Calculated properties

| formula | space group | functional | net magnetic moment μ [μB/atom] |
|---|---|---|---|
| monoclinic Cu$_2$ZnIn$_2$S$_5$ | Cm | r2SCAN | 0.00 |
| hexagonal Ga$_2$BAs$_3$O$_{12}$ | P6$_3$/m | r2SCANh | 0.00 |